Task: estimate the HSE06 result for FeIr$_5$ [No. 65] (+2.4% [100] uniaxial strain, lateral dimensions fixed).
Answer: density of states within about 0.4 eV of the Fermi level 0.628 states/eV per atom, largest spin moment on one atom 3.698 μB, energy relative to the unstrained cell 12.69 meV/atom and uniaxial stress, positive in tension 12.01 GPa

Q: What does r2SCAN give for Sr4IrRu [P4/mmm]?
A: The density of states within about 0.4 eV of the Fermi level is 0.763 states/eV per atom and the highest zone-centre vibration of the computed cell is 155.5 cm⁻¹.

Task: estimate the r2SCAN result for Sc$_6$InGa$_2$S$_3$ [No. 12].
Answer: density of states within about 0.4 eV of the Fermi level 0.419 states/eV per atom

Q: What does HSE06 give for Ti8FeRuPd2 [I4/mmm]?
A: The density of states within about 0.4 eV of the Fermi level is 0.549 states/eV per atom.

Task: estimate the vdW-DF3-opt2 result for La$_2$Rh$_4$NiPdB$_2$ [No. 139].
Answer: density of states within about 0.4 eV of the Fermi level 0.245 states/eV per atom

Task: estimate the HSE06 result for TiMoTe$_4$ [No. 59] (cell parameters taken from ZrMoTe$_4$).
Answer: density of states within about 0.4 eV of the Fermi level 0.410 states/eV per atom

Q: What does WC give for L10 MnNi?
A: The density of states within about 0.4 eV of the Fermi level is 1.019 states/eV per atom and the largest spin moment on one atom is 3.110 μB.

Task: estimate the PBEsol result for LuHf$_3$Pd$_4$ [No. 8].
Answer: density of states within about 0.4 eV of the Fermi level 0.681 states/eV per atom and energy of mixing from LuPd and HfPd in the Cmcm structure 11.71 meV/atom

Task: estimate the OFR2 result for BaNbP$_2$O$_8$ [No. 12] (+2.25% [100] uniaxial strain, lateral dimensions fixed) (remark: doubtful: a missing or small moment may come from starting with too little spin, or none).
Answer: density of states within about 0.4 eV of the Fermi level 0.491 states/eV per atom

Task: estimate the PBEsol result for orthorhombic Pt2ZnB [Imma, #74].
Answer: density of states within about 0.4 eV of the Fermi level 0.244 states/eV per atom and highest zone-centre vibration of the computed cell 636.8 cm⁻¹

Task: estimate the PBEsol result for TiV$_2$C$_2$N [No. 5] (remark: doubtful: it relaxed to a cell whose proportions differ from the given one's by over 8%).
Answer: density of states within about 0.4 eV of the Fermi level 0.540 states/eV per atom, highest zone-centre vibration of the computed cell 728.7 cm⁻¹ and energy of mixing from Ti3C2N and V3C2N in the Immm structure 11.54 meV/atom

Q: What does r2SCAN give for GdYIr$_3$Ga [No. 160]?
A: The density of states within about 0.4 eV of the Fermi level is 0.573 states/eV per atom, the spin polarisation near the Fermi level is 4.00 %, the largest spin moment on one atom is 7.104 μB and the energy of mixing from Y2Ir3Ga and Gd2Ir3Ga in the R-3m structure is 2.391 meV/atom.

Q: What does SCAN give for FeCu$_3$C$_6$N$_6$ [No. 162] (remark: doubtful: the run may have ended in a false, metastable or unconverged electronic or spin state)?
A: The density of states within about 0.4 eV of the Fermi level is 0.341 states/eV per atom and the spin polarisation near the Fermi level is -79.71 %.

Task: estimate the rev-vdW-DF2 result for ReO$_3$ [No. 123].
Answer: density of states within about 0.4 eV of the Fermi level 0.218 states/eV per atom and energy relative to the Pm-3m structure -3.29 meV/atom

Q: What does SCAN+rVV10 give for NaCl-type MoN?
A: The density of states within about 0.4 eV of the Fermi level is 0.800 states/eV per atom.

Task: estimate the rVV10 result for trigonal Ge2SSeTe2 [P3m1, no. 156].
Answer: density of states within about 0.4 eV of the Fermi level 0.597 states/eV per atom

Q: What does BEEF-vdW give for Hf3ZrS5Te3 [P3m1]?
A: The density of states within about 0.4 eV of the Fermi level is 0.287 states/eV per atom.

Q: What does PBEsol give for FeBe$_3$ [No. 123] (-0.8% strain applied along the [110] axis) (remark: not the ground state)?
A: The density of states within about 0.4 eV of the Fermi level is 0.519 states/eV per atom, the highest zone-centre vibration of the computed cell is 612.5 cm⁻¹, the largest spin moment on one atom is 0.975 μB, the energy relative to the unstrained cell is 0.409 meV/atom and the uniaxial stress, positive in tension is -2.314 GPa.

Task: estimate the HSE06 result for CoGe$_2$ [No. 64] (applied [001]–[100] shear of +5.4%).
Answer: density of states within about 0.4 eV of the Fermi level 0.268 states/eV per atom, energy relative to the unstrained cell 8.915 meV/atom and shear stress 3.778 GPa

Q: What does TM give for RhSn$_2$ [No. 140] (remark: doubtful)?
A: The density of states within about 0.4 eV of the Fermi level is 0.389 states/eV per atom.

Q: What does LDA give for VSSe [No. 156]?
A: The density of states within about 0.4 eV of the Fermi level is 0.652 states/eV per atom, the spin polarisation near the Fermi level is -7.50 % and the largest spin moment on one atom is 0.668 μB.

Task: estimate the vdW-DF result for ZrNb2ReS8 [P3m1] (+1.6% biaxial strain in the (0001) plane, other dimensions held).
Answer: density of states within about 0.4 eV of the Fermi level 0.609 states/eV per atom

Task: estimate the PBEsol result for W$_3$Te$_4$ [No. 176] (-3% strain applied along the [1$\bar{1}$00] axis).
Answer: density of states within about 0.4 eV of the Fermi level 0.565 states/eV per atom, energy relative to the unstrained cell 6.794 meV/atom and uniaxial stress, positive in tension -3.195 GPa

Task: estimate the r2SCAN result for Hf$_3$Zr$_3$Rh$_4$Cu$_2$ [No. 139].
Answer: density of states within about 0.4 eV of the Fermi level 0.756 states/eV per atom, highest zone-centre vibration of the computed cell 194.6 cm⁻¹ and energy of mixing from Hf3Rh2Cu and Zr3Rh2Cu in the P4/mmm structure 0.605 meV/atom